Simulation summary

Task: estimate the r2SCAN on r2SCAN+rVV10 geometries result for a C atom (bonded to 2 C and S) of intact adsorbed PhSH on bare TiN(100) (coverage 0.86 per nm²).
Answer: Bader charge of C (ground state) -0.30 e, Bader charge of C (with the core hole, counting its charge) -1.26 e and adsorbate's gain of Bader electrons with the core hole (which overstates the charge transfer) 1.05

Task: estimate the harmonic transition-state theory on optB88-vdW//rev-vdW-DF2 result for the CH3NC(CH3)NC* + O* → CH2NC(CH3)NC* + OH* step on the (111) surface of Ir (remark: the same calculation in rev-vdW-DF2 missed its lab check on barriers).
Answer: log10 of the forward rate constant in s⁻¹ (200 °C, per site at unit coverages) 0.4, log10 of the forward rate constant in s⁻¹ (300 °C, per site at unit coverages) 2.5, log10 of the forward rate constant in s⁻¹ (400 °C, per site at unit coverages) 4.0 and log10 of the backward rate constant in s⁻¹ (300 °C, per site at unit coverages) 1.9

Q: What does r2SCAN-D4//ωB97X-D3(BJ) give for the gas-phase dissociative electron attachment e⁻ + Ru(allyl)Br → RuBr⁻ + allyl (remark: not checked against measurements)?
A: The thermochemical threshold energy at 0 K is 1.66 eV.

Q: What does DFT-r2SCAN give for an O atom (bonded to 2 In and 1 Ga; 3.78 Å from the defect) at interstitial H (charge -1; as H on metal; nearest metals In at 1.8 Å, In at 1.9 Å, Zn at 2.2 Å, Zn at 2.9 Å and Zn at 3.2 Å) in a-In–Ga–Zn–O with cation ratio In:Ga:Zn = 1:1:2 (remark: such values missed their lab check; a learned potential made the glass; usually not the lowest form at this charge; includes a lasting rearrangement of the glass)?
A: The quadrupole coupling C_Q of ¹⁷O is 4.00 MHz and the field-gradient asymmetry η is 0.17.

Q: What does DFT-PBEsol give for w-GaN:B with B at 8.33% of cation sites ((0001) film, in-plane biaxial strain +2%, a single quasi-random Ga44B4N48 configuration) (remark: not checked against measurements)?
A: The electromechanical coupling kt² is 2.2 %.

Task: estimate the binary-encounter-Bethe (BEB) theory on Hartree-Fock orbitals with an ωB97M-V threshold result for gaseous Cu(CNMe) (name: (methyl isocyanide)copper) (remark: not checked against measurements; Hartree-Fock's electronic state may differ from DFT's).
Answer: total electron-impact ionization cross section at 50 eV 9.03 Å², total electron-impact ionization cross section at 70 eV 9.50 Å², total electron-impact ionization cross section at 100 eV 9.38 Å², total electron-impact ionization cross section at 200 eV 7.96 Å², total electron-impact ionization cross section at 500 eV 5.16 Å² and total electron-impact ionization cross section at 1000 eV 3.31 Å²

Task: estimate the HISS result for DB_Si (Ge2Si back-bond configuration) near the Si0.75Ge0.25(001)/SiO2/HfO2 interface (Si0.75Ge0.25 at the in-plane lattice constant of Si) (0.6 Å into the Si0.75Ge0.25 from interface 4, the lower (001) face of Si0.75Ge0.25 against SiO2, total charge 0, reaction: Si-H + NH3 → Si-NH2 + H2) (remark: one path at one site in one model; the bonds that change differ from those named; an end point may not be fully relaxed; the path dips below its end; not checked against measurements).
Answer: reaction energy (final less initial state) 0.14 eV

Q: What does TASK give for Sn on In's site with added H near the interface of amorphous Al2O3 on amorphous In3GaZn2O8 (0.0 Å into the amorphous Al2O3 from interface 1) (remark: one site in one model; one charge is only metastable; the glass itself may hold the carrier; the same calculation in HSE06 missed its lab check)?
A: The transition level above valence band of amorphous In3GaZn2O8 (+2/+1) is 2.92 eV and the transition level above valence band of amorphous In3GaZn2O8 (+2/0) is 2.27 eV.

Task: estimate the B3LYP-D4/C-PCM result for the intermediate in the aqueous cleavage of the Si-N bond of Si(NHSiH3)3-NH2 (a cluster model of silicon nitride) by H2F3⁻ (3 further explicit waters, etchant at 1 mol/L, associative path; at this point: adduct).
Answer: Si-N distance (bond to the leaving group) 1.980 Å, Si-F distance (new bond) 1.749 Å and angle between the new bond and the bond to the leaving group 180 degrees

Q: What does r2SCAN+rVV10 give for HfI4 adsorbed on a full inhibitor layer of acetylacetone (enol) (bound by Hacac + OH* → C5H7O2* + H2O; 3.3 per nm²) on amorphous HfO2 with 6.7 OH/nm² (1.19 nm² periodic slab model) (remark: not checked against measurements; one patch of a glass that a learned potential made; the adsorbed precursor has a lower state, perhaps behind a barrier)?
A: The molecular adsorption energy (negative if bound) is -0.56 eV.

Q: What does detailed balance with unit sticking on r2SCAN+rVV10//rev-vdW-DF2 give for CH2CCHCCH adsorbed on Ni/Si-terminated NiSi(111) (remark: the same calculation in rev-vdW-DF2 missed its lab check on binding energies)?
A: The log10 of the desorption rate constant in s⁻¹ (200 °C) is -30.9, the log10 of the desorption rate constant in s⁻¹ (300 °C) is -22.0 and the log10 of the desorption rate constant in s⁻¹ (400 °C) is -15.7.

Q: What does r2SCAN ΔSCF on r2SCAN+rVV10 geometries give for a Ti atom (bonded to 4 N, and to O of the surface) of intact adsorbed Ti(NMe2)4 on bare amorphous InGaZnO4 substrate (surface concentration Γ = 0.86 nm⁻²) (remark: not checked against measurements; one small patch, and a learned potential made the glass; at best metastable, as a reacted form is lower; less sure for a transition metal in a compound)?
A: The core-level Ti 2p3/2 binding-energy shift (relative to Ti bonded to 4 N in gaseous Ti(NMe2)4) is 1.53 eV, the initial-state part of the Ti 2p3/2 shift (relative to Ti bonded to 4 N in gaseous Ti(NMe2)4) is 2.59 eV and the final-state (screening) part of the Ti 2p3/2 shift (relative to Ti bonded to 4 N in gaseous Ti(NMe2)4) is -1.06 eV.

Q: What does PBE0-D3(BJ)/SMD//B3LYP-D4 give for HF2⁻-induced splitting of SiH(GeH3)2-GeH3 (SiGe model cluster) at its Si–Ge bond under aqueous conditions (3 additional explicit water molecules, 1 M etchant, associative mechanism) (remark: this method missed its lab check)?
A: The Gibbs energy of the reactant complex relative to the separated reactants (25 °C) is 29.3 kJ/mol, the Gibbs energy of the first transition state relative to the separated reactants (Si-F forms and 2 H transfers, 25 °C) is 76.0 kJ/mol, the Gibbs energy of the first intermediate relative to the separated reactants (adduct, 25 °C) is 64.8 kJ/mol, the Gibbs energy of the second intermediate relative to the separated reactants (with the bond broken and a new group on the center, 25 °C) is 98.3 kJ/mol, the Gibbs energy of the third transition state relative to the separated reactants (Si-F forms and H transfer, 25 °C) is 104.1 kJ/mol and the Gibbs energy of the third intermediate relative to the separated reactants (with the bond broken and a new group on the center, 25 °C) is 98.1 kJ/mol.

Task: estimate the PBE0-D3(BJ) on r2SCAN+rVV10 geometries result for one HF molecule in amorphous organosilicate dielectric (SiCOH) averaging 0.33 methyl groups per silicon atom (simulated as Si30C10O55H30) (guest in the most stable position of one cell, its centre 2.34 Å from the nearest atom of the empty glass, nearest guest–host pair H–O at 1.63 Å) (remark: not checked against measurements; the glass is a bond-switching model).
Answer: solution energy (from the free gas, negative if bound) -0.51 eV

Q: What does harmonic transition-state theory on r2SCAN+rVV10//rev-vdW-DF2 give for SiH2I2* dissociation to SiHI2* + H* at the (111) surface of copper (remark: the same calculation in rev-vdW-DF2 missed its lab check on barriers; an adsorbate has partly split; the barrier may be far too high, as the path may not begin at the reactant's lowest pose; it probably has a faster way to split; only an estimate, as no saddle converged; a reactant or product has no intact minimum)?
A: The log10 of the forward rate constant in s⁻¹ (200 °C) is 8.5, the log10 of the forward rate constant in s⁻¹ (300 °C) is 9.3 and the log10 of the forward rate constant in s⁻¹ (400 °C) is 9.9.

Q: What does RPBE ΔSCF on r2SCAN+rVV10 geometries give for a C atom (in CH3; bonded to 3 H, and to 3 Ru of the surface) of reacted ZnMe2 (split into CH3Zn (on Ru) and CH3 (on Ru)) on adsorbate-free Ru(0001) (surface concentration Γ = 0.99 nm⁻²) (remark: its lab check passed, but had no case like this; other products may be lower)?
A: The core-level C 1s binding energy (from the Fermi level, calibrated to one measured line) is 284.17 eV.

Q: What does r2SCAN+rVV10+SOC give for Bi-for-Mo substitution in a freestanding 2H-phase MoS2 monolayer (remark: such values missed their lab check)?
A: The transition level above valence band (+1/0) is 0.02 eV, the transition level below conduction band (+1/0) is 1.71 eV, the transition level relative to the vacuum level (+1/0) is -6.10 eV, the transition level above valence band (0/-1) is 0.90 eV, the transition level below conduction band (0/-1) is 0.83 eV and the transition level relative to the vacuum level (0/-1) is -5.23 eV.

Q: What does ωB97X-D3(BJ) give for gaseous Ru(OSiH2OSiH2OSiH2CH2CH3)Cp(CO)2?
A: The dipole moment is 4.55 D.

Task: estimate the transition-state theory on optB88-vdW//r2SCAN+rVV10 result for the reaction SiH2(NEt2)2 → C8H21N2Si* + H* (by C-H scission; SiH2(NEt2)2 = bis(diethylamino)silane) at a full inhibitor layer of butanethiol (bound by BuSH → C4H9S* + ½ H2; 5.9 per nm²) on clean molybdenum (110) surface (1.54 nm² surface unit cell, gas-phase pressure of 10 Pa) (remark: not checked against measurements; from a constrained structure, not a true saddle; the final products' energy is unknown; with estimated vibrations).
Answer: log10 of the net rate per site in s⁻¹, ignoring competing reactions (150 °C) -56.0, log10 of the net rate per site in s⁻¹, ignoring competing reactions (250 °C) -45.9 and log10 of the net rate per site in s⁻¹, ignoring competing reactions (350 °C) -39.1

Q: What does binary-encounter-Bethe (BEB) theory on Hartree-Fock orbitals with an ωB97M-V threshold give for gaseous c-C4H7F (name: fluorocyclobutane)?
A: The peak total electron-impact ionization cross section is 10.4 Å².

Q: What does HSE06 on r2SCAN+rVV10 geometries give for Zn0.67Mg0.33O in the NaCl (B1) structure containing 16.7% beryllium on the metal sites (zero external stress, random alloy modelled by one Zn24Mg16Be8O48 SQS) (remark: the same calculation in r2SCAN+rVV10 missed its lab check)?
A: The energy relative to the wurtzite phase is 175.0 meV per formula unit.

Q: What does r2SCAN-D4//ωB97X-D3(BJ) give for the gas-phase EI fragmentation SeHCl + e⁻ → [SeH]⁺ + Cl + 2e⁻ (remark: not checked against measurements)?
A: The thermochemical threshold energy at 0 K is 12.35 eV.

Q: What does LAK on r2SCAN geometries give for an In atom (bonded to 6 O at 2.09 to 2.57 Å) in amorphous In-Zn-O with In:Zn = 2:1 (melt-quench model no. 2, without defects) (remark: such values missed their lab check, which had only other elements; a learned potential made the glass)?
A: The quadrupole coupling C_Q of ¹¹⁵In is -184 MHz.

Q: What does scalar-relativistic MP2 give for the helium–boron neutral-atom pair in isolation (lowest-energy state found, separate α and β spatial orbitals) (remark: unlike r2SCAN's)?
A: The net number of unpaired spins (0.3 Å apart) is 1.

Task: estimate the DFT-HSE06 result for interstitial O in amorphous Ga-Zn oxide (Ga:Zn = 2:1) (at a site where it rests at charge 0 as a peroxide ion, with O bonded to Ga at 1.92 Å, Zn at 1.96 Å, and O bonded to Ga at 1.87 Å) (remark: a learned potential made the glass; not checked against measurements, and a related check on crystals missed; the RPA puts such levels lower in energy; one site in one model).
Answer: transition level below conduction band (0/-2) 1.84 eV

Q: What does RPBE ΔSCF on r2SCAN+rVV10 geometries give for a C atom (bonded to 3 H and O; one of 3 alike) of gaseous trimethoxoaluminium (Al(OMe)3) (single molecule in vacuum) (remark: its lab check passed, but lacked some of these elements)?
A: The core-level C 1s binding energy (from the vacuum level, calibrated to one measured line) is 292.09 eV and the core-level C 1s binding-energy shift (relative to C bonded to 4 H in gaseous CH4) is 1.25 eV.

Q: What does HSE06-D3//r2SCAN+rVV10 give for Hf(NEtMe)4 adsorbed on Si(100)-(2×1), with one H on each dimer atom (undissociated, 0.42 molecules/nm²) (remark: not checked against measurements)?
A: The adsorption energy (negative if bound) is -0.87 eV.

Q: What does transition-state theory on r2SCAN+rVV10 give for the reaction AsH3(g) → AsH2* + H* (dissociative adsorption) at the two atoms of one dimer (bare Si and bare Si) on clean Si(001)-2×1 with a single As atom immediately beneath the site (2.36 nm² simulation cell) (remark: this method missed its lab check on barriers)?
A: The log10 of the rate constant of crossing the barrier in s⁻¹ (from the adsorbed state, 800 °C) is 10.0 and the log10 of the rate constant of crossing the barrier in s⁻¹ (from the adsorbed state, 1000 °C) is 10.5.

Task: estimate the ωB97M-V//r2SCAN+rVV10 result for (benzene)(1,3-cyclohexadiene)ruthenium adsorbed on a full inhibitor layer of acetic acid (bound by AcOH + OH* → C2H3O2* + H2O; 0.7 per nm²) on methylated amorphous SiO2 with 2.8 Si-CH3/nm² and 1.4 OH/nm² (model of SiOCH) (1.45 nm² periodic slab model) (remark: not checked against measurements; one patch of a glass that a learned potential made; the slab may have a lower form).
Answer: molecular adsorption energy (negative if bound) -0.68 eV

Q: What does DFT-r2SCAN give for Pd (Fm-3m) (in shear on (111) along [11-2], other stresses relaxed) (remark: a lower, probably false magnetic state was set aside)?
A: The strain energy (at 1.4% shear strain) is 0.2 meV/atom, the strain energy (at 3.5% shear strain) is 1.4 meV/atom, the strain energy (at 5.2% shear strain) is 2.9 meV/atom, the strain energy (at 7% shear strain) is 4.6 meV/atom, the strain energy (at 10.5% shear strain) is 8.4 meV/atom and the strain energy (at 14% shear strain) is 12.8 meV/atom.

Q: What does r2SCAN + harmonic transition-state theory give for an O vacancy near the interface of amorphous HfO2 on amorphous SiO2 (5.5 Å into the amorphous HfO2 from interface 1, total charge 0, reaction: the O vacancy + H2 → 2 H on its cations) (remark: one path at one site in one model; only H's modes are counted; no tunnelling; not checked against measurements)?
A: The kinetic isotope effect on the reverse rate, hydrogen over deuterium (at 125 °C) is 1.3 and the kinetic isotope effect on the reverse rate, hydrogen over deuterium (at 400 °C) is 1.2.

Task: estimate the r2SCAN+rVV10 result for a 5-layer stack of WSe2 in AbA BcB CbC BcB CaC stacking (anion positions in capital letters, lowest atomic plane first) (remark: not checked against measurements).
Answer: mean electrostatic potential at layer 2's atoms minus layer 1's (from the bottom) -39.4 mV, electron transfer upward from layer 1 to layer 2 1.33 ×10¹² cm⁻², mean electrostatic potential at layer 3's atoms minus layer 2's (from the bottom) -0.5 mV, electron transfer upward from layer 2 to layer 3 -0.02 ×10¹² cm⁻², mean electrostatic potential at layer 4's atoms minus layer 3's (from the bottom) -0.7 mV and electron transfer upward from layer 3 to layer 4 -0.01 ×10¹² cm⁻²